At the r²SCAN level, NaBaN [P4/mmm, tetragonal] (remark: the magnetic order is undecided) shows a largest atomic moment of 0.45 μB, a magnetisation of 0.00 T, a size of the spin polarisation at Fermi level of 0.0 % and a lead of parallel spins over the best other order of -1.6 meV per magnetic atom.

In the lab, CdSe (F-43m) shows a band gap of 1.7 eV (zincblende, 300 K). At the HSE level, zinc-blende cadmium selenide [F$\bar{4}$3m, cubic] shows a computed least direct gap of 1.49 eV.

At the the RPA on the volume (on PBEsol's orbitals) level, Na$_{6}$MgF$_{8}$ [Fm$\bar{3}$m, cubic] shows a volume by the RPA of 12.89 Å³ per atom.

According to r²SCAN, SrPd$_{2}$AuZn$_{2}$ [Cmmm, orthorhombic] has a formation energy of -0.63 eV per atom.